Simulation summary

At the PBEsol level, Gd<sub>3</sub>HfO (space group P-4m2) shows a computed band gap of 0.00 eV. At the MACE-MPA-0 (machine-learned potential) level, Ti<sub>2</sub>Nb<sub>4</sub>Ni<sub>9</sub> (space group P-1) (remark: without LO-TO splitting) shows a highest optical phonon frequency at Γ of 235 cm-1. At the HSE06 level, YSiNO<sub>2</sub> (space group Imma) shows a computed band gap of 3.81 eV. At the PBEsol level, VMn<sub>2</sub>Ge (space group P4/mmm) ((100) plane strained biaxially by -2.4%) shows a density of electronic states g(E) within roughly 0.2 eV on either side of the Fermi level of 0.756 states/eV per atom, an average Fermi velocity of 2.387 10⁵ m/s, an electron spin polarization in an energy window around E<sub>F</sub> of -64.09 %, a maximum local spin moment of 0.659 Bohr magnetons, a strain energy E<sub>s</sub> of 19.00 meV per atom and an average of the two in-plane principal stresses (tension taken as positive) of -11.12 GPa. According to HISS, NiAgPd<sub>2</sub>In<sub>2</sub> (space group P3m1) ((11-20) plane strained biaxially by -2%) has a computed band gap of 0.00 eV. According to v2-sregTM, MnTe2 (space group Cmce) has a density of electronic states g(E) within roughly 0.2 eV on either side of the Fermi level of 0.534 states/eV per atom, an electron spin polarization in an energy window around E<sub>F</sub> of 27.25 % and a maximum local spin moment of 3.153 Bohr magnetons. In experiments on MnTe2 (pyrite, Pa-3), the ordered moment is 5 μB (for Mn). At the PET-MAD-S 1.6 (machine-learned potential) level, Zr<sub>3</sub>Bi<sub>2</sub>Sb (space group Cmcm) (uniaxial [010] strain of -4.5%) shows a mean atomic volume of 24.2 Å3/atom. According to mTASK, MgTlAlTe<sub>4</sub> (space group I-4) has a direction-averaged hole mass m<sub>h</sub> (harmonic mean) of 0.350 m0. According to PBEsol, ZnTe (space group P6422) (at 6 GPa) has an electron band mass of 0.23 m0. Experiment gives ZnTe (F-43m) at ambient pressure an electron mass of 0.124 m_e (conduction band edge). At the rSCAN level, CaMgPb<sub>2</sub>P<sub>4</sub> (space group Ama2) (remark: doubtful: it includes the strain energy of another functional's geometry) shows an E<sub>form</sub> of -0.20 eV/atom. According to MN12-SX, In3AsSb2 (space group P-3m1) has a density of electronic states g(E) within roughly 0.4 eV on either side of the Fermi level of 0.472 states/eV per atom. According to r2SCAN, Ti3NbFe (space group C2/m) (at 6 GPa) has a mean atomic volume of 14.9 Å3/atom.